{"formula": "bilayer of H-WSeTe (Se-W-Te from the bottom) on H-WSeTe (Te-W-Se from the bottom) with its upper layer shifted 5/12 of the cell's long diagonal from AbA AbA stacking", "case": "sites lettered from the bottom, anions in capitals, AbA BcB is at 1/3", "xc": "r2SCAN+rVV10", "remark": "not checked against measurements", "energy relative to AbA BcB stacking [meV per unit cell]": 9.95, "interlayer separation measured between the facing planes of atoms [Å]": 3.263, "potential step (top vacuum minus bottom vacuum) [mV]": -41.8}
{"formula": "bilayer of H-MoSeTe (Se-Mo-Te from the bottom) midway between AbA BcB and AbA CaC stacking", "case": "sites lettered from the bottom, anions in capitals", "xc": "r2SCAN+rVV10", "remark": "not checked against measurements", "energy relative to AbA BcB stacking [meV per unit cell]": 20.25, "interlayer separation measured between the facing planes of atoms [Å]": 3.517, "potential step (top vacuum minus bottom vacuum) [mV]": 1431.5}
{"formula": "WSSe homobilayer stacked AbA AbA, atomic sequence Se-W-S-S-W-Se from the bottom", "case": "at -4% biaxial strain, sites lettered from the bottom, anions in capitals", "xc": "r2SCAN+rVV10", "remark": "not checked against measurements", "energy relative to AbA BcB stacking [meV per unit cell]": 62.66, "interlayer separation measured between the facing planes of atoms [Å]": 3.706}